First-principles data

Within r2SCAN, CaSc$_2$Pt$_2$ (space group I4/mmm) is found to have an interband imaginary permittivity ε″ at 0.5 eV of 49, an interband imaginary permittivity ε″ at 0.75 eV of 34, an interband imaginary permittivity ε″ at 1 eV of 19, an interband imaginary permittivity ε″ at 1.25 eV of 17, an interband imaginary permittivity ε″ at 1.5 eV of 16 and an interband imaginary permittivity ε″ at 2 eV of 13.
Within r²SCAN+rVV10, (C$_{12}$H$_{14}$N$_2$)Cl$_2$ (space group P$\bar{1}$) is found to have an electron effective mass at 22° from [110] of 1.3 m_e, an electron effective mass at 15° from [011] of 2.8 m_e and an electron effective mass at 20° from the a axis of 4.6 m_e.
Within r2SCAN, Ti$_4$Co$_4$Ge$_7$ (space group I4/mmm) is found to have a real part of the relative permittivity at 633 nm of 4.2 and an imaginary permittivity ε″ at 633 nm of 16.
Within r2SCAN, Sr$_2$PtZn$_3$Ga$_4$ (space group P$\bar{4}$m2) is found to have a worst-axis resistivity scaling figure of merit ρ$_0$ × λ of 28.5 ×10⁻¹⁶ Ω m².
Within r2SCAN, Ba$_2$MgIn$_3$Sn$_4$ (space group P$\bar{4}$m2) is found to have an electric field gradient V$_{zz}$ at Ba of 0.62 ×10²¹ V/m², an EFG asymmetry parameter η at the Ba site of 0.98, a magnitude of the Ba quadrupole coupling constant of 3.52 MHz, a highest NQR transition frequency for Ba of 2.02 MHz, an electric field gradient V$_{zz}$ at Mg of -0.08 ×10²¹ V/m² and an EFG asymmetry parameter η at the Mg site of 0.00.
Within HSE06, Cs$_4$OsO$_6$ (space group R$\bar{3}$c) is found to have a theoretical E$_g$ of 2.8 eV.
Within r2SCAN, GaRh$_2$Se$_4$ (space group Fd$\bar{3}$m) is found to have an interband imaginary permittivity ε″ at 0.5 eV of 16, an interband imaginary permittivity ε″ at 0.75 eV of 13, an interband imaginary permittivity ε″ at 1 eV of 13, an interband imaginary permittivity ε″ at 1.25 eV of 12, an interband imaginary permittivity ε″ at 1.5 eV of 14 and an interband imaginary permittivity ε″ at 2 eV of 11.
Within r2SCAN, Y$_6$Zn$_2$Bi (space group Immm) is found to have a 4d-projected local density of states at the Fermi level per eV per yttrium atom of 0.77, a 3d-projected local density of states at the Fermi level per eV per zinc atom of 0.016, a 6s-projected local density of states at the Fermi level per eV per bismuth atom of 0.017 and a 6p-projected local density of states at the Fermi level per eV per bismuth atom of 0.11.
Within r2SCAN, Ca$_2$Ru$_3$Ir$_2$B$_4$ (space group Fmmm) is found to have a Ru–B nearest-neighbor distance of 2.09 angstrom, an Ir–B nearest-neighbor distance of 2.19 angstrom and a Ca–B nearest-neighbor distance of 3.01 angstrom.
Within r2SCAN, MgCr$_2$HfS$_6$ (space group R3) is found to have a Curie point T$_c$ of 70 K, a MFA critical temperature T$_c$ of 97 K, an asymptotic Curie temperature of 96 K, an energy width of the spin-wave spectrum of 33 meV, a spin-wave stiffness of 59 meV Å² and an exchange stiffness A of 0.76 pJ/m.
Within r2SCAN, Zr$_6$SnSb$_2$ (space group P$\bar{6}$2m) is found to have a mean Bader atomic volume of zirconium of 18.8 Å³, a mean Bader atomic volume of tin of 29.3 Å³ and a mean Bader atomic volume of antimony of 32.3 Å³.
SrCaSi (space group P4/nmm) was studied in r2SCAN, where its rate of change of the band gap with pressure equals -40.2 meV/GPa, its theoretical volumetric deformation potential of the energy gap equals 1.39 eV, its theoretical rate of change of the minimum vertical gap with the natural logarithm of volume equals 1.30 eV and its bulk modulus of elasticity equals 34.5 GPa.
Within HSE06, Cs4LiMn3Br12 (space group Im-3m) is found to have a theoretical E$_g$ of 0.0 eV.
La$_5$Ru$_2$Ir (space group I4/mcm) was studied in r2SCAN, where its 5d-projected local density of states at the Fermi level per eV per lanthanum atom equals 0.81, its 4f-projected local density of states at the Fermi level per eV per lanthanum atom equals 0.079, its 4d-projected local density of states at the Fermi level per eV per ruthenium atom equals 0.39 and its 5d-projected local density of states at the Fermi level per eV per iridium atom equals 0.32.
CaAu2SiTe4 (space group I222) was studied in r²SCAN+rVV10, where its electric field gradient V$_{zz}$ at Te equals 39.4 ×10²¹ V/m² and its EFG asymmetry parameter η at the Te site equals 1.
Ca5AuIn4 (space group P4/mmm) was studied in r2SCAN, where its 3d-projected local density of states at the Fermi level per eV per calcium atom equals 0.36, its 5d-projected local density of states at the Fermi level per eV per gold atom equals 0.043, its 5s-projected local density of states at the Fermi level per eV per indium atom equals 0.046 and its 5p-projected local density of states at the Fermi level per eV per indium atom equals 0.47.